DFT results

r2SCAN meta-GGA gives TiNb3Co4Ni2Al2 (space group Cm) a density of states within about 0.4 eV of the Fermi level of 0.838 states/eV per atom and a highest zone-centre vibration of the computed cell of 410.0 cm⁻¹.

SevenNet-0 (machine-learned potential) gives ZrTa2Al4 (space group I4/mmm) a formation energy of -0.33 eV/atom.

PBEsol+DMFT predicts that LuNi2Ge2 (space group Fmmm) has a largest lasting moment of a d shell in the paramagnet of 0.071 μB, a largest instantaneous moment of a d shell of 0.983 μB and a mass enhancement of the quasiparticles of 1.202.

r2SCAN meta-GGA gives Zr2AuZn (space group Pmmm) a volume of 19.0 Å³/atom.

DFT (PBEsol) gives Li2BaSiS4 (space group I-42m) (remark: without LO-TO splitting) a highest zone-center phonon of 504 cm-1.

optB88-vdW predicts that Mg3ZrAu4 (space group Im-3m) has a density of states within about 0.2 eV of the Fermi level of 0.658 states/eV per atom.

OFR2 gives Y3As2Se (space group C2/m) a volume of 23.7 Å³/atom.

PET-OMat-S (machine-learned potential) gives Ba3S2Se (space group P-3m1) a formation energy of -2.07 eV/atom.

HSE06+D3(BJ) gives SbTeI (antimony telluride iodide) (space group P3m1) a theoretical band gap of 1.05 eV. Experimentally, SbTeI (phase not stated) has an optical gap of 1.25 eV (along c, light polarised E parallel to c).

DFT (PBEsol) gives CoIrGe2 (space group Pmn21) (-2% uniaxial strain along [010]) a density of states within about 0.2 eV of the Fermi level of 0.786 states/eV per atom, an energy relative to the unstrained cell of 2.776 meV/atom and a uniaxial stress, positive in tension of -3.057 GPa.

r2SCAN meta-GGA predicts that Rb2MgGeTe4 (space group I-42m) (+1.6% biaxial strain in the (100) plane, other dimensions held) has an energy relative to the unstrained cell of 2.651 meV/atom and a mean in-plane stress, positive in tension of 0.717 GPa.

HSE06 hybrid DFT predicts that Zn2STe (space group R3m) has a formation energy of -0.72 eV/atom.

HSE12s gives ScZr4Tl (space group Cmmm) a density of states within about 0.2 eV of the Fermi level of 0.567 states/eV per atom.

rVV10 gives Si4GeSn3 (space group Pmm2) a formation energy of 0.15 eV/atom.

DFT (PBEsol) gives RhGaS (space group Pmn2_1) (remark: without LO-TO splitting) a highest zone-center phonon of 409 cm-1.

DFT (PBEsol) predicts that Co2Ge (space group Fm-3m) has a density of states within about 0.4 eV of the Fermi level of 1.625 states/eV per atom and a highest zone-centre vibration of the computed cell of 321.9 cm⁻¹.